Simulation summary

Compound & System & Functional & Remark & Result \\
\hline
antiferroelectric PbZrO3 & point defect Mn_i & DFT (r2SCAN) & a lower state may be missing & unpaired electron number in the q = +4 state 3; unpaired electron number in the q = +3 state 4; unpaired electron number in the q = +2 state 3; unpaired electron number in the q = +1 state 4; unpaired electron number in the q = 0 state 3; unpaired electron number in the q = -1 state 4 \\
reaction Ni(EtCp)2* → Ni(cyclo[C(CHCH3)CHCHCHCH])(EtCp)* + H* on Ni/Si-terminated NiSi(111) precovered with 7.8 Ni per nm² & surface cell area 1.54 nm² & harmonic transition-state theory on RPBE//rev-vdW-DF2 & may be too fast, as any rise to the separated fragments isn't counted & log10 of the reactive sticking probability at 300 °C -9.9 \\